We ran GGA-PBE on CdZnS2 [P3m1, no. 156] (+2.4% biaxial strain parallel to (10-10)) and found that its electron effective mass is 0.14 m_0.
When ZrSi2N4 [R3m] is calculated with GGA-PBEsol, the electron effective mass is 0.82 m_0.
When YSc2AlN4 [C2, no. 5] (biaxially strained by +1.5% in the (100) plane, cell otherwise fixed) is calculated with GGA-PBEsol (remark: doubtful: the gap is so narrow that the bands may be inverted), the electron effective mass is 0.21 m_0.
When PbZrO3 [Amm2, no. 38] (-0.8% biaxial strain parallel to (001)) is calculated with r2SCAN meta-GGA, the electron effective mass is 0.36 m_0.
When TaNbO5 [Pm, no. 6] (+1% biaxial strain parallel to (001)) is calculated with GGA-PBE (remark: doubtful), the electron effective mass is 0.44 m_0.
When Pb2ZrTiO6 [I4/m] is calculated with WC (remark: doubtful), the electron effective mass is 0.82 m_0.
We ran GGA-PBEsol on KMgNiO6I [P312, no. 149] (biaxially strained by +3.6% in the (0001) plane, cell otherwise fixed) and found that its electron effective mass is 0.72 m_0.
We ran GGA-PBEsol on Li2TaSbO6 [R-3, no. 148] and found that its electron effective mass is 0.64 m_0.
When In5BN6 [P31m] is calculated with DFT-LDA (remark: doubtful: the gap is so narrow that the bands may be inverted), the electron effective mass is 0.05 m_0.
When Na2BiNbO6 [R3, no. 146] (cell parameters taken from Na2TaNbO6) is calculated with vdW-DF-C09, the electron effective mass is 0.64 m_0.
When demicheleite-(I) (BiSI) [Pnma, no. 62] is calculated with r2SCAN+D3(BJ), the electron effective mass is 0.36 m_0.
When Cs2Zn3ZrF12 [R-3m, no. 166] is calculated with GGA-PBE, the electron effective mass is 0.54 m_0.
We ran GFN1-xTB (tight binding) on 10H-SiC [P3m1, no. 156] (uniaxial strain ε = +1% along [0001]) and found that its electron effective mass is 0.60 m_0. Measurements on unstrained SiC (α, wurtzite, P63mc) find an electron mass of 0.6 m_e.
When GaB5N3P3 [P-6m2] (at 1.5 GPa) is calculated with DFT-LDA, the electron effective mass is 0.34 m_0.
When KScAg4O4 [I-4m2, no. 119] is calculated with mBJ (remark: doubtful), the electron effective mass is 0.54 m_0.
When Ba2TiSnO6 [Amm2] (+1.6% uniaxial strain along [100]) is calculated with optB88-vdW, the electron effective mass is 0.37 m_0.
When HfZrGe2O8 [I-4, no. 82] (biaxially strained by -4.5% in the (001) plane, cell otherwise fixed) is calculated with GGA-PBE, the electron effective mass is 1.03 m_0.
When Mg2Zn2SeTe3 [Pm, no. 6] (+3% biaxial strain parallel to (001)) is calculated with DFT-LDA, the electron effective mass is 0.09 m_0.
We ran WC on PbTiO3 [R3m, no. 160] and found that its electron effective mass is 1.34 m_0.
When CaSrTi2O6 [P4mm] is calculated with GLLB-SC (remark: doubtful), the electron effective mass is 0.85 m_0.
We ran GGA-PBE on α-cristobalite-like CO2 (uniaxial strain ε = +1% along [001]) and found that its electron effective mass is 1.02 m_0.
When Si2N2O [Cmc21] (-1.5% biaxial strain in the (010) plane) is calculated with GGA-PBE, the electron effective mass is 0.46 m_0.
When HfTiN2O [Cm, no. 8] ([100], [010] shear strain component = +3.38%) is calculated with r2SCAN meta-GGA (remark: doubtful: the cells may differ in a second way, such as a distortion that only some of them made, so their differences needn't come from the stated change), the electron effective mass is 2.21 m_0.
When a sheet of InS (uniaxial Δa/a_0 = +2.4%, with a the shortest lattice vector) is calculated with GGA-PBEsol, the electron effective mass is 0.23 m_0.
We ran r2SCAN meta-GGA on LaYTa2O8 [P2, no. 3] and found that its electron effective mass is 1.73 m_0.
When Cd2Zn2S3Se [P3m1, no. 156] is calculated with GGA-PBEsol, the electron effective mass is 0.12 m_0.
When MgZn2S3 [Imm2, no. 44] is calculated with mBJ, the electron effective mass is 0.30 m_0.
When a sheet of RbNbCl6 is calculated with r2SCAN meta-GGA, the electron effective mass is 1.33 m_0.
We ran GGA-PBE on Sn2BiTaO6 [Pmm2] and found that its electron effective mass is 0.63 m_0.
We ran AM05 on SnWO5 [Cc] (-3% uniaxial strain along [010]) (remark: doubtful) and found that its electron effective mass is 1.34 m_0.
When HfSiO4 [Cmmm, no. 65] is calculated with r2SCAN meta-GGA, the electron effective mass is 0.56 m_0.
We ran GGA-PBE on SrCaMoWO8 [I-4, no. 82] (biaxially strained by +3% in the (001) plane, cell otherwise fixed) (remark: doubtful) and found that its electron effective mass is 3.01 m_0.